DFT results

Crystal  System  Theory  Remark  ¹⁷O quadrupolar coupling constant C_Q [MHz]
amorphous InGaZnO$_4$ with a low mass density of 5.53 g cm⁻³  O atom (bonded to 1 In and 3 Zn at 1.98 to 2.05 Å), quenched structure 8, no defects  r2SCAN with semicore states  such values missed their lab check; a learned potential made the glass; the sign means little, as η is near 1  3.04